Simulation summary

ZnCo2O4 (Fd-3m)
functional: r2SCANh
remark: the highest of several
zone-center LO phonon frequency: 739 1/cm